Simulation summary

rev-vdW-DF2 gives the reaction SiHF3* → SiHF2* + F* on Si/Ti-terminated Ti5Si3(0001) (remark: this method missed its lab check; the program warned about an electronic state; the barrier may be too low, as DFT didn't follow the whole path; it probably has a faster way to split) an activation barrier from the adsorbed reactant of 0.21 eV and an energy of the transition state relative to the gas-phase reactant of -1.68 eV.
optB88-vdW//rev-vdW-DF2 predicts that the loss of one O atom from adsorbed PF2O to the Rh(100) surface, leaving PF2* and O* (remark: the same calculation in rev-vdW-DF2 missed its lab check) has an activation barrier from the adsorbed reactant of 1.25 eV.
rev-vdW-DF2 gives cleavage of SiCl4* into SiCl3* + Cl* on a tetragonal MoSi2(112) slab terminated by Si and pre-covered by 8.1 CO per nm² (surface cell area 1.24 nm²) (remark: this method missed its lab check on clean surfaces' barriers; the surface itself rearranges; the layer rearranges into a lower form than its reference; an adsorbed state may be short-lived; the layer has a lower arrangement that the search missed; counts from the reactant's rearranged layer; the top may be too high, as its layer is in a higher form than the reactant's; may include a further rebuilding of the surface) an activation barrier from the adsorbed reactant of 1.09 eV.
r²SCAN+rVV10//rev-vdW-DF2 gives the reaction Ni(tmeda)* → Ni* + tmeda* on Al-terminated NiAl(100) (tmeda: tetramethylethylenediamine) (remark: the same calculation in rev-vdW-DF2 missed its lab check) an activation barrier from the adsorbed reactant of 0.92 eV.
r²SCAN+rVV10//rev-vdW-DF2 gives the loss of one O atom from adsorbed CCHCH2O to the Pt(111) surface, leaving CH2CHC* and O* (remark: the same calculation in rev-vdW-DF2 missed its lab check) an activation barrier from the adsorbed reactant of 1.25 eV.
RPBE//rev-vdW-DF2 predicts that the reaction CH3NC(CH3)NCH2* → CH3CNCH3* + CH2N* on Al-terminated Ni2Al3(10-11) (remark: a much lower path may exist) has an activation barrier from the adsorbed reactant of 1.62 eV and an energy of the transition state relative to the gas-phase reactant of -1.31 eV.
RPBE//rev-vdW-DF2 gives H2O2* → OOH* + H* on Cp-precovered Ir(111) (1.9 Cp/nm²) (surface cell area 1.61 nm²) (remark: the layer has a lower arrangement that the search missed; the reactant is unbound in this method, so this means little) an activation barrier from the adsorbed reactant of 0.37 eV.
rev-vdW-DF2 gives Mo(CH2CHCHCH2)3(ads) → Mo(CH2CHCHCH2)2(CH2CHCHCH)(ads) + H(ads) on Mo(110) at a H precoverage of 11.4 nm⁻² (surface cell area 1.75 nm²) (remark: this method missed its lab check on clean surfaces' barriers; the barrier may be far too high, as the path may not begin at the reactant's lowest pose) an activation barrier from the adsorbed reactant of 1.07 eV and an energy of the transition state relative to the gas-phase reactant of -2.12 eV.